Computed values

BiIn₂Ni₄Sn₅ (space group P-42m, #111) was studied in GGA-PBEsol, where its N(E) within ~0.4 eV of EF equals 0.425 states/eV per atom, its Hill-averaged shear modulus GH equals 34.87 GPa, its E_VRH equals 92.81 GPa, its largest normal-mode wavenumber at the simulation cell's Brillouin-zone center equals 183.4 1/cm, its alloy formation enthalpy from the P42/mcm parent compounds Ni₂InSn₃ and Ni₂InBi₃ equals 19.58 meV/atom and its Hill-averaged Poisson ratio equals 0.331.
A C dopant on a B site (C(B)) in B₂CaO₆Y (space group R-3, #148) (1 of 8 replaced) was studied in DFT-LDA, where its N(E) within ~0.4 eV of EF equals 0.469 states/eV per atom.
AlCu₆Mg (space group P-6m2, #187) was studied in rev-vdW-DF2, where its N(E) within ~0.4 eV of EF equals 0.289 states/eV per atom.
Within optB88-vdW, a neutral Rh vacancy in Rh6In3B2Sn2 (space group P-62m) (26-atom cell) is found to have a N(E) within ~0.4 eV of EF of 0.372 states/eV per atom.
A C dopant on a S site (C(S)) (site 2 of 2) in As₂PS₃Y₆ (space group P-1, #2) (1 of 9 replaced) was studied in HISS, where its N(E) within ~0.4 eV of EF equals 0.226 states/eV per atom.
A neutral Zn interstitial in Pt4AuZn10 (space group C2/m) (45-atom cell) was studied in r²SCAN+SOC, where its N(E) within ~0.4 eV of EF equals 0.318 states/eV per atom.
A neutral Ag-site vacancy (V(Ag)) in L12-ordered AgCu₃ (32-atom supercell) was studied in r²SCAN+rVV10, where its N(E) within ~0.4 eV of EF equals 0.301 states/eV per atom.
V2CrCo (space group P4/mmm) was studied in DFT-LDA, where its N(E) within ~0.4 eV of EF equals 1.198 states/eV per atom and its largest local magnetic moment (spin contribution) equals 0.000 μ_B.